Calculated properties

rhombohedral SbI3 (01-12)/tetragonal CuInSe2 (101) stack
functional: r2SCAN+rVV10 with HSE06 band edges
valence band offset of SbI3 with respect to CuInSe2: -0.73 eV
conduction band offset of SbI3 with respect to CuInSe2: 0.72 eV

monoclinic SnNb2O6 (100)/rhombohedral Ga2O3 (01-12) stack
functional: r2SCAN+rVV10 with HSE06 band edges
valence band offset of SnNb2O6 with respect to Ga2O3: 2.32 eV
conduction band offset of SnNb2O6 with respect to Ga2O3: 0.16 eV

Cmce KO(111) on R-3 ZnPtF6(01-12)
functional: r2SCAN+rVV10 with HSE06 band edges
valence band offset of KO with respect to ZnPtF6: 2.31 eV
conduction band offset of KO with respect to ZnPtF6: 2.28 eV

tetragonal AlGaAs2 (112) [zincblende (110)]/tetragonal ZnSnAs2 (110) stack, fit 3
functional: r2SCAN+rVV10
remark: not checked against measurements
valence band offset of AlGaAs2 with respect to ZnSnAs2: -0.43 eV
conduction band offset of AlGaAs2 with respect to ZnSnAs2: 0.67 eV

rhombohedral CdCN2 (01-12)/tetragonal Ca4As2O (001) stack
functional: r2SCAN+rVV10 with HSE06 band edges
valence band offset of CdCN2 with respect to Ca4As2O: -1.66 eV
conduction band offset of CdCN2 with respect to Ca4As2O: 0.08 eV

rhombohedral Al2O3 (01-12)/orthorhombic AlGaN2 (010) [wurtzite (10-10)] stack
functional: r2SCAN+rVV10 with HSE06 band edges
valence band offset of Al2O3 with respect to AlGaN2: -1.56 eV
conduction band offset of Al2O3 with respect to AlGaN2: 2.25 eV

rhombohedral GeTe (11-20)/rhombohedral CuInO2 (01-12) stack
functional: r2SCAN+rVV10 with HSE06 band edges
valence band offset of GeTe with respect to CuInO2: 1.32 eV
conduction band offset of GeTe with respect to CuInO2: 0.34 eV

tetragonal ZnGa2Se4 (001)/tetragonal BaTe3 (001) stack
functional: r2SCAN+rVV10 with HSE06 band edges
valence band offset of ZnGa2Se4 with respect to BaTe3: 0.27 eV
conduction band offset of ZnGa2Se4 with respect to BaTe3: 1.32 eV

F-43m AlSb(110) on F-43m InAs(110), fit 2
functional: r2SCAN+rVV10 with HSE06 band edges
remark: this method missed its lab check
valence band offset of AlSb with respect to InAs: 0.18 eV
conduction band offset of AlSb with respect to InAs: 1.45 eV
measured: the interface of AlSb with InAs: valence band offset 0.13 eV (in size), conduction band offset 1.35 eV (AlSb's edge is the higher, InAs Gamma minimum to AlSb X minima)

orthorhombic AlInN2 (010) [wurtzite (10-10)]/monoclinic Nb2O5 (100) stack
functional: r2SCAN+rVV10 with HSE06 band edges
valence band offset of AlInN2 with respect to Nb2O5: 1.38 eV
conduction band offset of AlInN2 with respect to Nb2O5: -0.21 eV

tetragonal ZnSiAs2 (110)/cubic CuBr (110) stack
functional: r2SCAN+rVV10 with HSE06 band edges
remark: this method missed its lab check
valence band offset of ZnSiAs2 with respect to CuBr: 0.51 eV
conduction band offset of ZnSiAs2 with respect to CuBr: 0.02 eV

cubic Ca3SnO (110)/GaSe (0001) (P6_3/mmc) stack
functional: r2SCAN+rVV10 with HSE06 band edges
valence band offset of Ca3SnO with respect to GaSe: 1.92 eV
conduction band offset of Ca3SnO with respect to GaSe: 0.36 eV

tetragonal In2S3 (001)/SiO2 (001) (P4_32_12) stack
functional: r2SCAN+rVV10 with HSE06 band edges
valence band offset of In2S3 with respect to SiO2: 1.79 eV
conduction band offset of In2S3 with respect to SiO2: -3.87 eV

cubic CdO (100)/cubic SrTiO3 (100) stack
functional: r2SCAN+rVV10 with HSE06 band edges
valence band offset of CdO with respect to SrTiO3: 0.00 eV
conduction band offset of CdO with respect to SrTiO3: -2.46 eV

cubic Dy2O3 (110)/cubic GaSb (110) stack
functional: r2SCAN+rVV10 with HSE06 band edges
remark: 4f levels left out
valence band offset of Dy2O3 with respect to GaSb: -2.63 eV
conduction band offset of Dy2O3 with respect to GaSb: 2.25 eV

orthorhombic RbO (001)/orthorhombic PdSe2 (001) stack
functional: r2SCAN+rVV10 with HSE06 band edges
valence band offset of RbO with respect to PdSe2: -0.47 eV